With r2SCAN on r2SCAN+rVV10 geometries, we obtain for a C atom (in C6H19N3Sn; bonded to 3 H and N; one of 6 alike) of reacted Sn(NMe2)4 (split into C6H19N3Sn (with H from the slab, on Si) and C2H6N (on Si)) on Si(100)-(2×1) slab with one OH at the same end of every dimer in a row and one H at the opposite end (coverage 0.85 per nm²) (remark: other products may be lower) a Bader charge of C (ground state) of 0.39 e, a Bader charge of C (with the core hole, counting its charge) of -0.76 e, an adsorbate's gain of Bader electrons with the core hole (which overstates the charge transfer) of 0.22 and a range of the initial-state C 1s shifts over the like atoms (highest less lowest) of 0.53 eV.